{"compound": "NaLiCl2 (sodium lithium chloride)", "space_group": "P4/mmm", "system": "(110)-oriented surface, 10.7 Å slab", "method": "DFT-PBE", "remark": "doubtful: it includes the strain energy of another functional's geometry", "surface energy [J/m2]": 0.08}
{"compound": "ZrCuSi2 (zirconium copper silicide)", "space_group": "P4/nmm", "system": "(100)-oriented surface, 7.3 Å slab", "method": "DFT-r2SCAN", "remark": "doubtful: it includes the strain energy of another functional's geometry", "surface energy [J/m2]": 2.00}
{"compound": "Fe-Ni compound Fe3Ni4", "space_group": "C2/m", "system": "(001)-oriented surface, 5.8 Å slab", "method": "DFT-PBE", "surface energy [J/m2]": 2.11}
{"compound": "WN2", "space_group": "P-6m2", "system": "(11-20) surface, 7.2 Å film", "method": "DFT-r2SCAN", "surface energy [J/m2]": 3.74}
{"compound": "LaSeBr", "space_group": "Pnma", "system": "(010)-oriented surface, 4.5 Å slab", "method": "DFT-PBE", "surface energy [J/m2]": 0.06}
{"compound": "corundum-type Ti2O3", "space_group": "R-3c", "system": "(0001)-oriented surface, 7.0 Å slab", "method": "DFT-PBE", "surface energy [J/m2]": 1.54}
{"compound": "orthorhombic RuB2", "system": "(100)-oriented surface, 11.4 Å slab", "method": "DFT-PBEsol", "surface energy [J/m2]": 2.89}
{"compound": "WP2", "space_group": "Cmc21", "system": "(010) surface, 16.7 Å film", "method": "SevenNet-l3i5 (machine-learned potential)", "surface energy [J/m2]": 0.79}
{"compound": "IrRhZnGe (iridium rhodium zinc germanide)", "space_group": "F-43m", "system": "(110)-oriented surface, 8.6 Å slab", "method": "DFT-PBE", "surface energy [J/m2]": 1.12}
{"compound": "TaNb3V2C6", "space_group": "C2/m", "system": "(100) surface, 9.2 Å film", "method": "SevenNet-0 (machine-learned potential)", "surface energy [J/m2]": 2.62}
{"compound": "Mn-Zn compound MnZn", "space_group": "Pm-3m", "system": "(110)-oriented surface, 6.2 Å slab", "method": "DFT-PBE", "remark": "doubtful: it includes the strain energy of another functional's geometry", "surface energy [J/m2]": 1.52}
{"compound": "MoSi2C3", "space_group": "Imm2", "system": "(010) surface, 19.2 Å film", "method": "DFT-PBE", "remark": "doubtful: it includes the strain energy of another functional's geometry", "surface energy [J/m2]": 1.57}
{"compound": "TaNbC2", "space_group": "P4/mmm", "system": "(110) surface, 4.5 Å film", "method": "optB88-vdW", "remark": "doubtful: it includes the strain energy of another functional's geometry", "surface energy [J/m2]": 1.98}
{"compound": "MgHgZn2S4", "space_group": "P3m1", "system": "(11-20) surface, 9.8 Å film", "method": "PET-OMat-S (machine-learned potential)", "surface energy [J/m2]": 0.30}
{"compound": "GaHg", "space_group": "P213", "system": "(001) surface, 11.4 Å film", "method": "DFT (LDA)", "remark": "doubtful: it includes the strain energy of another functional's geometry", "surface energy [J/m2]": 0.24}
{"compound": "sphalerite ZnTe", "system": "(110)-oriented surface, 13.1 Å slab", "experimental value": "surface energy 0.56 J/m² ((110) face, fracture energy, fracture experiments)", "method": "DFT-PBE", "surface energy [J/m2]": 0.25}
{"compound": "ScZnInO4 (scandium zinc indium oxide)", "space_group": "R3m", "system": "(11-20)-oriented surface, 8.6 Å slab", "method": "DFT-PBE", "surface energy [J/m2]": 0.99}
{"compound": "Ga3AlIn2N6", "space_group": "P31m", "system": "(10-10) surface, 9.9 Å film", "method": "PET-MAD-S 1.6 (machine-learned potential)", "surface energy [J/m2]": 1.62}
{"compound": "Hf3CN2", "space_group": "I4/mmm", "system": "(110)-oriented surface, 9.2 Å slab", "method": "PET-OMAD-S (machine-learned potential)", "surface energy [J/m2]": 1.57}
{"compound": "tetragonal BaFe2As2", "space_group": "I4/mmm", "system": "(100)-oriented surface, 5.9 Å slab", "method": "SevenNet-l3i5 (machine-learned potential)", "surface energy [J/m2]": 0.86}
{"compound": "SrAl2Si2 (strontium aluminum silicide)", "space_group": "P-3m1", "system": "(10-11)-oriented surface, 6.5 Å slab", "method": "DFT-PBEsol", "remark": "doubtful: it includes the strain energy of another functional's geometry", "surface energy [J/m2]": 1.02}
{"compound": "Mn-Cu-Zn compound MnCuZn2", "space_group": "P4/mmm", "system": "(110)-oriented surface, 7.7 Å slab", "method": "DFT (LDA)", "remark": "doubtful: it includes the strain energy of another functional's geometry", "surface energy [J/m2]": 2.29}
{"compound": "CoNiGeSi", "space_group": "Pmm2", "system": "(110)-oriented surface, 8.9 Å slab", "method": "DFT (LDA)", "remark": "doubtful: it includes the strain energy of another functional's geometry", "surface energy [J/m2]": 1.41}
{"compound": "TiCoSi (titanium cobalt silicide)", "space_group": "P-62m", "system": "(10-10)-oriented surface, 5.2 Å slab", "method": "DFT-r2SCAN", "remark": "doubtful: it includes the strain energy of another functional's geometry", "surface energy [J/m2]": 3.08}
{"compound": "rutile VO2", "space_group": "P42/mnm", "system": "(001) surface, 6.8 Å film", "method": "revPBE", "remark": "doubtful: it includes the strain energy of another functional's geometry", "surface energy [J/m2]": 0.98}
{"compound": "CaSb2 (calcium antimonide)", "space_group": "P21/m", "system": "(010)-oriented surface, 6.4 Å slab", "method": "DFT-PBE", "surface energy [J/m2]": 0.65}
{"compound": "C40 TaSi2", "system": "(0001)-oriented surface, 4.4 Å slab", "method": "DFT-PBE", "surface energy [J/m2]": 2.15}
{"compound": "Pd-Pb-Sn compound PdPb2Sn2", "space_group": "P2/c", "system": "(100)-oriented surface, 12.0 Å slab", "method": "PET-MAD-S 1.6 (machine-learned potential)", "surface energy [J/m2]": 0.31}
{"compound": "Co-Pd compound CoPd", "space_group": "R-3m", "system": "(11-20)-oriented surface, 4.0 Å slab", "method": "EAM (force field)", "surface energy [J/m2]": 1.97}
{"compound": "Ta-Nb compound Ta5Nb", "space_group": "P2/m", "system": "(100)-oriented surface, 8.5 Å slab", "method": "DFT-PBEsol", "surface energy [J/m2]": 2.94}
{"compound": "α-PbO2-type SnO2", "system": "(001)-oriented surface, 5.3 Å slab", "method": "DFT (LDA)", "remark": "doubtful: it includes the strain energy of another functional's geometry", "surface energy [J/m2]": 1.64}
{"compound": "MnCoS2 (manganese cobalt sulfide)", "space_group": "P-3m1", "system": "(10-10)-oriented surface, 8.5 Å slab", "method": "PET-OMat-S (machine-learned potential)", "surface energy [J/m2]": 0.53}